| Crystal | Space group | Case | Theory | Remark | Electron work function [eV] |
|---|---|---|---|---|---|
| YbPdZn | - | thin (001)-oriented layer, ~8 Å thick | TM | - | 2.8 |
| Cu$_8$Ge | I4/mmm | (100) slab, t$_{film}$ = 3.8 Å | LDA | - | 4.6 |
| AuAgBiSe3 | P21/m | (010) surface, 6.1 Å film | vdW-DF | - | 4.7 |
| YWB$_4$ | Pbam | (010) slab, t$_{film}$ = 5.8 Å | PBEsol | doubtful | 4.3 |
| PtAu | Cmmm | (100) surface, 6.9 Å film | EV93 | - | 4.2 |
| Co$_4$NiAl$_5$ | P4/mmm | (110) slab, t$_{film}$ = 4.0 Å | r²SCAN | - | 4.8 |
| Ta$_4$Rh$_5$In | P4/mmm | (110) slab, t$_{film}$ = 8.1 Å | PBEsol | - | 4.6 |
| TaMoSi | Pnma | (001) slab, t$_{film}$ = 8.0 Å | vdW-DF2 | - | 4.8 |
| Sn$_2$Te$_2$Se | R$\bar{3}$m | 2D sheet, 1 monolayer | LDA | - | 5.0 |
| BaCa2Mg2In2 | R-3m | (11-20) surface, 12.7 Å film | r²SCAN | - | 3.4 |
| CaRhCoP2 | I-4m2 | (100) surface, 7.8 Å film | HSE06 | doubtful | 4.2 |
| PdSe$_2$ (palladium diselenide) | - | thin (11$\bar{2}$0)-oriented layer, roughly 8 Å in thickness, outermost Pd sites occupied by Sn | r²SCAN | doubtful | 4.2 |
| Ca$_3$Y | P4/nmm | (101) slab, t$_{film}$ = 11.1 Å | PBEsol | - | 2.8 |
| Ag$_2$GeS$_3$ | Imm2 | (010) slab, t$_{film}$ = 11.6 Å | LDA | doubtful | 5.4 |
| MgIr$_8$ | I4/mmm | (100) slab, t$_{film}$ = 8.2 Å | MVS | - | 4.3 |
| Ag$_7$In$_6$ | R$\bar{3}$m | (10$\bar{1}$1) slab, t$_{film}$ = 9.6 Å | r²SCAN | - | 4.2 |
| B19′ NiTi | - | (001) slab, t$_{film}$ = 18.6 Å | HSE12s | - | 4.1 |
| Rh$_2$In$_2$Sn | P$\bar{3}$m1 | (10$\bar{1}$0) slab, t$_{film}$ = 7.7 Å | r2SCAN+SOC | - | 4.5 |
| Cs$_2$Ni$_3$Te$_4$ | Fmmm | (110) slab, t$_{film}$ = 8.5 Å | WC | - | 3.2 |
| LaYIrGa | Amm2 | (010) surface, 10.4 Å film | r2SCAN+SOC | - | 2.9 |
| Co$_5$Ge$_3$ | P6$_3$/mcm | (10$\bar{1}$1) slab, t$_{film}$ = 5.6 Å | HSE06 | - | 4.3 |
| RhPtNi$_2$ | I$\bar{4}$m2 | (100) slab, t$_{film}$ = 3.6 Å | TASK | - | 4.7 |
| Pd$_6$CuAl$_2$ | Fmmm | (001) slab, t$_{film}$ = 12.1 Å | r2SCAN+D3(BJ) | - | 4.7 |
| NbNi$_2$ | Cmcm | (110) slab, t$_{film}$ = 7.7 Å | PBEsol | - | 3.8 |
| Ta$_3$WMo$_2$ | P4/mmm | (110) slab, t$_{film}$ = 9.0 Å | HSE06 | - | 4.8 |
| Pd6BBi2 | Fm-3m | (111) surface, 9.6 Å film | vdW-DF2 | - | 4.9 |
| RuAl8 | I4/mmm | (110) surface, 11.9 Å film | PBEsol | - | 4.6 |
| Nb$_2$Sn | I4/mmm | (001) slab, t$_{film}$ = 13.6 Å | HISS | - | 3.7 |
| Ti$_2$Pd$_3$ | Cmcm | (010) slab, t$_{film}$ = 9.4 Å | HSE06 | - | 4.4 |
| La$_2$O | P4/mmm | (110) slab, t$_{film}$ = 12.8 Å | BEEF-vdW | - | 2.7 |
| YVN$_2$ | P6$_3$/mmc | (11$\bar{2}$0) slab, t$_{film}$ = 6.1 Å | PBEsol | - | 2.7 |
| CaPtGe | P$\bar{6}$2m | (10$\bar{1}$0) slab, t$_{film}$ = 18.2 Å | vdW-DF2 | - | 3.3 |